Simulation summary

With DFT-r2SCAN, we obtain for Sc4As3S in Cmmm, orthorhombic an electron–phonon coupling constant times mean square phonon energy (r2SCAN, including any spin–orbit correction) of 135 meV² and an α²F-weighted log-average phonon energy from r2SCAN, including any correction for SOC of 24.9 meV.

Calculations on CaV2O5 in Pmmn, orthorhombic with DFT-HSE06 yield a phonon mean free path at 50% cumulative lattice thermal conductivity at 300 K (BTE, HSE06) of 10.0 nm and a fractional four-phonon scattering rate Γ4/Γ_tot of heat-carrying phonons at 300 K from the HSE06 Boltzmann transport equation (BTE) of 8.6 %.

Calculations on Bi2GeO5 in Cmc21 with DFT-r2SCAN yield an ion-clamped dielectric constant (r²SCAN) of 4.83.

Calculations on AuAlSiO4 in R3c, rhombohedral with DFT-r2SCAN yield a maximum electromechanical coupling coefficient k_t² of 2.7 %, a maximum longitudinal piezoelectric strain coefficient of 5.5 pC/N, a largest e33 over all crystal orientations of 0.41 C/m², a largest transverse piezoelectric stress coefficient e31,f of a film clamped in plane of 0.34 C/m², a maximum longitudinal piezoelectric voltage coefficient of 111.4 mV m/N and a (e31,f²/ε)_max of 2.7 GPa.

Calculations on Hf3Si2 in P4/mbm with isotropic Eliashberg theory in r²SCAN yield an isotropic Eliashberg Tc (r2SCAN) of 0.3 K.

Calculations on MoBr3 in P63/mcm, hexagonal (temperature: 300) with Boltzmann equation in the hybrid HSE06+D3 yield a mean ratio of phonon linewidth to phonon frequency at 300 K from the Boltzmann equation with HSE06 force constants of 3.66 % and an off-diagonal fraction κOD/κL at 300 K from phonon Boltzmann transport at the HSE06 level of 3.14 %.

Calculations on BaMnSe2 in Pnma, orthorhombic with DFT-r2SCAN yield an inverse absorption coefficient α⁻¹ at 30.4 nm from time-dependent density functional theory of 75.7 nm, an inverse absorption coefficient α⁻¹ at 58.4 nm from time-dependent density functional theory of 10.1 nm, a TD-DFT reflectivity R at λ = 30.4 nm of 0.30 % and a TD-DFT reflectivity R at λ = 58.4 nm of 8.7 %.

With r²SCAN+rVV10, we obtain for Bi4Te3 in R-3m, rhombohedral a ΔEf of -0.19 eV/atom.

Calculations on LiLa2RuO6 in P21/c with DFT-HSE06 yield a theoretical direct gap Eg^dir of 2.64 eV and a theoretical fundamental gap including spin–orbit effects of 2.57 eV.

With DFT-r2SCAN, we obtain for PrMn2Si2 in I4/mmm, tetragonal an ωp,min over all directions of 2.24 eV, a maximum directional plasma frequency ωp,max of 2.87 eV, a Drude plasma frequency for E ∥ a of 2.24 eV, an ωp,b of 2.24 eV, a plasma frequency along the c axis of 2.87 eV and an RMS Fermi velocity vF,rms of 2.65 10⁵ m/s.

Calculations on CsScMo2O8 in P-3m1, trigonal with r²SCAN, harmonic yield a frequency of the lowest-lying optic mode at the Brillouin-zone centre (r²SCAN, imaginary taken as negative) of 17 cm⁻¹, a frequency of the top phonon branch at Γ at the r2SCAN level, ignoring LO-TO splitting of 986 cm⁻¹, a lowest r2SCAN vibrational frequency among modes that double the unit cell (negative for an imaginary mode) of 18 cm⁻¹, a phonon ω_min (r2SCAN, negative if imaginary, else 0) of 0 cm⁻¹, a maximum phonon frequency (r2SCAN) of 990 cm⁻¹ and a r2SCAN phonon frequency averaged over all modes of 355 cm⁻¹.

In experiments on TiNi (Pm-3m), the formation enthalpy is -15.9 kcal/mol (CsCl type, 298 K). Calculations on CsCl-type TiNi with DFT-r2SCAN yield a ΔEf of -0.33 eV/atom.

With a fit to the RPA's screening (on r²SCAN's bands), we obtain for Ag3AsSe4 in Pmn21, orthorhombic a screening parameter of 1.20 Å⁻¹.

Calculations on GaSi2P in R3m with PBEsol, with the gap widened to HSE06's yield an ε∞ (scissor-corrected to the HSE06 gap) of 10.6 and an ε_static (Eg widened to the HSE06 value) of 11.6.

Calculations on CaCo2P2 in I4/mmm, tetragonal with DFT-r2SCAN yield a ΔEf of -0.86 eV/atom.

With DFT-r2SCAN, we obtain for the (210) surface plane of Ti2MoIr in Fm-3m, cubic a work function Φ of 3.99 eV.

Calculations on MnPd12Bi3 in Im-3m, cubic (gap: HSE06, wavelength: 248, period: 100, width: 30, height: 150) with r²SCAN, with independent particles yield a 248 nm refractive index (RI) of the film of 1.56 and an Im(ñ) of the film at 248 nm of 2.04.

Calculations on Al4SiO8 in P-1 with r²SCAN+rVV10 yield a mean atomic volume of 10.7 Å^3/atom.

Calculations on the (10-11) surface of HfMn3 in P3m1 with DFT-r2SCAN yield a γ_surf of 2.11 J m-2.

Calculations on As2Te2Se in R-3m, rhombohedral (temperature: 300) with HSE06+D3 yield a phonon thermal conductivity in the direction of highest conductivity at 300 K from HSE06 Boltzmann transport calculations of 2.25 W/(m K), an average isotopically pure lattice thermal conductivity at 300 K (BTE, HSE06) of 1.77 W/(m K), a fractional four-phonon scattering rate Γ4/Γ_tot of heat-carrying phonons at 300 K from the HSE06 Boltzmann transport equation (BTE) of 11.1 %, a phonon mean free path at 50% cumulative lattice thermal conductivity at 300 K (BTE, HSE06) of 9.9 nm, an aa component of the lattice thermal conductivity tensor at 300 K (phonon Boltzmann equation, DFT-HSE06) of 2.25 W/(m K) and a bb component of the lattice thermal conductivity tensor at 300 K (BTE with HSE06 force constants) of 2.25 W/(m K).

With DFT-r2SCAN, we obtain for Nb3S4 in P63/m, hexagonal a net magnetic moment μ of 0.00 μ_B/atom.

With Boltzmann equation in r²SCAN, with Ag's mass set to 63.5, we obtain for ordered AgIn0.5Ga0.5S2 in I-4, tetragonal (temperature: 300, mass of: Ag, mass: 63.5) an off-diagonal share of the phonon thermal conductivity at 300 K from r2SCAN Boltzmann transport with one atomic species assigned a different mass of 11.83 %, a Γ_4ph/Γ_total of heat-carrying phonons at 300 K (r2SCAN, BTE, mass of one element changed) of 33.7 %, a phonon mean free path at 50% cumulative lattice thermal conductivity at 300 K (BTE, r2SCAN, one element's mass changed) of 23.6 nm, a r2SCAN phonon thermal conductivity in the a direction at 300 K from Boltzmann transport theory with one element's mass artificially altered of 1.15 W/(m K), a b-axis lattice thermal conductivity at 300 K (BTE, r2SCAN) with the atomic mass of one element changed of 1.15 W/(m K) and a κL along c at 300 K (r2SCAN BTE, mass of one atomic species changed) of 1.12 W/(m K).

With r²SCAN+rVV10, we obtain for gamma-InSe a shear modulus G of 16 GPa and a Young's modulus E of 40 GPa.

With DFT-r2SCAN, we obtain for Cd3BeS4 in I-42m a dh of 0.0 pC/N, a maximum shear piezoelectric coefficient of 7.87 pC/N and a highest piezoelectric coupling k² for thickness-shear vibration of 2.5 %.

With DFT-r2SCAN, we obtain for C15 CaAl2 a logarithmic average phonon frequency ω_log in r2SCAN of 24.6 meV and a λ⟨ω²⟩ (r2SCAN) of 234 meV².

Calculations on AgMg2F5 in Cmcm with DFT-r2SCAN yield a shear modulus G of 12 GPa and a Young's modulus E of 34 GPa.

Calculations on ZnInGaTe4 in I-4, tetragonal with r²SCAN+rVV10 yield a max. principal κL (300 K, BTE, r2SCAN) of 4.67 W/(m K).

With r²SCAN+rVV10, we obtain for Dy3Pd2In3 in P-62m, hexagonal a theoretical density of 9.54 g/cm^3, a formation energy ΔEcp relative to the most competing phases of 25 meV per atom and a total density of states (TDOS) at EF of 0.52 per eV per atom.

With Eliashberg theory (on r²SCAN's linear response, with PBEsol's spin-orbit correction), we obtain for Hf2PbC in P63/mmc, hexagonal a γ (r2SCAN, with SOC correction if any) of 4.93 mJ/(mol K²), an anisotropic Migdal–Eliashberg critical temperature Tc (r²SCAN, SOC-corrected where applicable) of 0.5 K, an electron-phonon mass enhancement parameter λ of 0.41, a Tc (isotropic Migdal–Eliashberg) of 0.4 K, a r2SCAN London penetration depth λL in the clean limit, including any SOC correction of 47 nm and a ξ0 (clean limit, r2SCAN + any SOC correction) of 1848 nm.

With PBEsol against the same mixture relaxed again, we obtain for La2ZnNiO6 in R-3 (compare: mixture) an energy above the competing phase assemblage at the GGA-PBEsol level of -33 meV per atom.

With GW (G₀W₀@r²SCAN), we obtain for Li2Ta4O11 in R-3c, rhombohedral (start: r²SCAN) a theoretical band gap Eg of 5.43 eV.

Calculations on Mg6TiO8 in Fm-3m, cubic with DFT-r2SCAN yield a r2SCAN-BTE κl ∥ a at 300 K of 12.59 W/(m K), a lattice thermal conductivity along the b axis at 300 K (BTE, r2SCAN) of 12.59 W/(m K), a phonon thermal conductivity along the c axis at 300 K from r2SCAN Boltzmann transport calculations of 12.59 W/(m K), a mean free path above which phonons carry half of the heat at 300 K (Boltzmann transport, r²SCAN) of 43.7 nm, an isotopically pure average lattice thermal conductivity at 300 K (r2SCAN, BTE) of 12.85 W/(m K) and a Γ_4ph/Γ_total of heat-carrying phonons at 300 K (r2SCAN, BTE) of 4.5 %.